Within r2SCAN, a Zn atom (bonded to 4 O; 3.26 Å from the defect) at an O vacancy (charge 0; the missing O was bonded to 1 In and 2 Ga; nearest metals Ga at 1.5 Å, In at 1.9 Å, Ga at 2.7 Å, Zn at 3.2 Å and Zn at 3.3 Å) in low-density a-InGaZnO4 (ρ = 4.75 g/cm³) (remark: such values missed their lab check; a learned potential made the glass) is found to have a C_Q(⁶⁷Zn) of 22.1 MHz and an electric field gradient asymmetry parameter of 0.75.
A Zn atom (bonded to 4 O; 3.87 Å from the defect) at an O vacancy holding one H (charge +1; as H on metal; the missing O was bonded to 2 In and 2 Zn; nearest metals Zn at 1.8 Å, Zn at 2.3 Å, In at 2.5 Å, In at 2.6 Å and Zn at 2.8 Å) in amorphous indium-zinc oxide (1:3 In:Zn) was studied in LAK on r2SCAN geometries (remark: such values missed their lab check; a learned potential made the glass), where its C_Q(⁶⁷Zn) equals 17.0 MHz.
Within r2SCAN, a Zn atom (bonded to 4 O at 1.93 to 2.06 Å) in amorphous In-Zn oxide (In:Zn = 1:1) (defect-free, quenched sample 4) (remark: such values missed their lab check; a learned potential made the glass) is found to have a C_Q(⁶⁷Zn) of 25.4 MHz and an electric field gradient asymmetry parameter of 0.42.
A Zn atom (bonded to 3 O; to 4 O without the defect; 1.82 Å from the defect) at an O vacancy (charge 0; the missing O was bonded to 4 Zn; nearest metals Zn at 1.7 Å, Zn at 1.8 Å, Zn at 2.0 Å, Zn at 2.1 Å and Zn at 2.8 Å) in non-crystalline In–Ga–Zn oxide with [In]:[Ga]:[Zn] = 1:1:4 was studied in LAK on r2SCAN geometries (remark: such values missed their lab check; a learned potential made the glass), where its C_Q(⁶⁷Zn) equals 17.7 MHz.